First-principles data

Compound & Space group & Method & Shear modulus [GPa] & Young's modulus [GPa] \\
\hline
HfTaSe$_{4}$ & Pm & r²SCAN & 19 & 47 \\